First-principles data

revPBE+D3(BJ) gives a neutral missing Hg atom (VHg) in Na₂HgSn (space group #216) (32 atoms per supercell) a density of states within about 0.4 eV of the Fermi energy of 0.220 states/eV per atom.
AM05 predicts that rock-salt HfN (space group Fm-3m) has a density of states within about 0.2 eV of the Fermi energy of 0.300 states/eV per atom and a Fermi velocity averaged over the Fermi surface of 11.12 10⁵ m/s.
PBE+D4 predicts that the (11-20) surface of Al5P2As3 (space group R3m) (6.0 Å film) has an electron affinity χ of 5.00 eV.
PBE+D3 predicts that a (112̄0)-oriented surface of InAlN₂ (space group #156) (8.3 Å thick layer) (remark: doubtful: it includes the strain energy of another functional's geometry) has a γ_surf of 1.57 J/m².
DFT-r2SCAN predicts that RbAlO2 (space group Pna21) (remark: doubtful: it includes the strain energy of another functional's geometry) has an E_f of -2.83 eV/atom.
DFT-PBE predicts that a (001)-oriented surface of elemental cadmium (Cd) (space group #225) (13.5 Å thick layer) (remark: doubtful) has a density of states within about 0.2 eV of the Fermi energy of 0.387 states/eV per atom.
PBE0@PBE predicts that the (11-20) surface of GaAlSb2 (space group P3m1) (6.6 Å film) has a VBM depth below vacuum of 5.66 eV.
DFT-PBE predicts that a (112̄0)-oriented surface of Au₂CdHfSn₂ (space group #160) (4.6 Å thick layer) has a γ_surf of 0.85 J/m².
DFT-PBEsol predicts that a (001)-oriented surface of rock-salt lead monotelluride (space group #225) (9.7 Å thick layer) has a mean NN distance of 3.124 Å, a geometric slab thickness excluding atomic radii of 6.348 Å and a shortest interatomic distance of 3.073 Å.
DFT-PBEsol predicts that RuPdZnPb (space group P4mm) has a bulk modulus B_0 of 151 GPa.
DFT-PBE predicts that a (101̄0) thin film of gallium(III) antimonide (GaSb) (thickness ≈ 11 Å, P substituted for the outermost Sb) has a VBM depth below vacuum of 4.90 eV.
PET-MAD-S 1.6 (machine-learned potential) predicts that a (112̄0)-oriented surface of Ga₂InAsSb₂ (space group #156) (4.3 Å thick layer) has a γ_surf of 0.40 J/m².